Calculations on the (10-10) surface of Mg3Ir2PtIn3 (P-62m) (13.2 Å film) with r2SCAN meta-GGA yield a surface energy of 1.2 J/m2.
With HSE06 hybrid DFT, we obtain for an AsAuLa(11-20) slab (P6_3/mmc, #194) (8.8 Å film) (remark: doubtful: it includes the strain energy of another functional's geometry) a surface energy of 0.8 J/m2.
Calculations on a Rh5W(010) slab (Amm2, #38) (6.8 Å film) with PET-MAD-S 1.6 (machine-learned potential) yield a surface energy of 2.9 J/m2.
With PET-MAD-S 1.6+D3(BJ) (machine-learned potential), we obtain for the (010) surface of RbHS (P21/m) (5.0 Å film) a surface energy of 0.3 J/m2.
With LDA+SOC, we obtain for the (100) surface of Sr2Cu2CoO2Se2 (I4/mmm) (3.9 Å film) (remark: doubtful: it includes the strain energy of another functional's geometry) a surface energy of 0.9 J/m2.
Calculations on an InTe4Y5(100) slab (I4/m, #87) (9.6 Å film) with r2SCAN meta-GGA yield a surface energy of 0.8 J/m2.
Calculations on a Ge2Sn2Sr(10-11) slab (P-3m1, #164) (10.6 Å film) with HSE06 hybrid DFT (remark: doubtful: it includes the strain energy of another functional's geometry) yield a surface energy of 0.4 J/m2.
Calculations on a BiPt2Y2(100) slab (P4/mbm, #127) (15.8 Å film) with r2SCAN+SOC (remark: doubtful: it includes the strain energy of another functional's geometry) yield a surface energy of 1.2 J/m2.
Calculations on a Hf2S(11-20) slab (P6_3/mmc, #194) (8.4 Å film) with BEEF-vdW (remark: doubtful: it includes the strain energy of another functional's geometry) yield a surface energy of 1.9 J/m2.
With HSEsol, we obtain for a NbSi4Ti(110) slab (C2/m, #12) (10.2 Å film) (remark: doubtful: it includes the strain energy of another functional's geometry) a surface energy of 2.0 J/m2.
Calculations on a S3V2(11-20) slab (R-3c, #167) (8.4 Å film) with r2SCAN meta-GGA (remark: doubtful: the cells may be in different spin or electronic states, so their differences needn't come from the stated change) yield a surface energy of 0.3 J/m2.
With HSE06 hybrid DFT, we obtain for the (110) surface of Cu2In2Sb (C2/m) (10.5 Å film) (remark: doubtful: it includes the strain energy of another functional's geometry) a surface energy of 0.2 J/m2.